{"compound": "ordered Mg0.25Hg0.25Zn0.5Te0.25Se0.75", "space_group": "Cm", "method": "GW (G0W0 from r2SCAN)", "calculated band-gap energy [eV]": 1.95}
{"compound": "BaMg2Zn2Ge2 (11-20)", "space_group": "R-3m", "system": "6.7 Å film", "method": "vdW-DF-cx", "calculated band-gap energy [eV]": 0.00}
{"compound": "Ca4BiTe2I (1 0 0)", "space_group": "I4/mmm", "system": "9.5 Å film", "method": "DFT-HSE06", "calculated band-gap energy [eV]": 1.82}
{"compound": "Ir4Rh (10-11)", "space_group": "R-3m", "system": "4.7 Å film", "method": "DFT-HSE06", "calculated band-gap energy [eV]": 0.00}